DFT results

Formula	Space group	Method	Calculated SOC-corrected band gap [eV]
Sc2HfZrN4	No. 10	r²SCAN	0.00
LaRh2IrAl4	No. 166	r²SCAN	0.00
Mg3PtAu	Fmmm	r²SCAN	0.00
CoRhTe6	No. 148	HSE06	0.00
Sn2TaNbSe4	No. 187	r²SCAN	0.00
CaAgBi	No. 194	HSE06	0.00
BaMg6Bi4	I4/mmm	HSE06	0.00
Ti5MoSn2	No. 139	r²SCAN	0.00
LaIrPN	No. 129	HSE06	0.00
La4SnBi2Se	P2/m	HSE06	0.00
MnSb	No. 51	r²SCAN	0.00
Hf2CuSb3	P-4m2	HSE06	0.00
Sr2Pd4BiAs3	No. 115	r²SCAN	0.00
Sr2Pd5Sb3	Ibam	r²SCAN	0.00
Ca3Sn4Te8	No. 12	r2SCAN+rVV10	0.00
Hg2NbF6	No. 162	r2SCAN+rVV10	0.00